DFT results

Task: estimate the r2SCAN+rVV10 result for Th2PtF2 (No. 164).
Answer: density 11.15 g/cm3, formation energy ΔEcp relative to the most competing phases 124 meV per atom, cohesive energy 6.73 eV per atom and N(EF) 0.45 per eV per atom

Q: What does r²SCAN give for TiBe2Ga (Fm-3m)?
A: The density is 4.77 g/cm3, the formation energy ΔEcp relative to the most competing phases is 374 meV per atom, the cohesive energy is 3.76 eV per atom and the N(EF) is 0.34 per eV per atom.

Task: estimate the r2SCAN+rVV10 result for AuPtSe3 (No. 10).
Answer: density 8.23 g/cm3, formation energy ΔEcp relative to the most competing phases 43 meV per atom and cohesive energy 3.87 eV per atom

Task: estimate the r²SCAN result for BaPdTiS3 (Cmcm).
Answer: density 5.19 g/cm3, formation energy ΔEcp relative to the most competing phases 143 meV per atom, cohesive energy 4.77 eV per atom and N(EF) 0.19 per eV per atom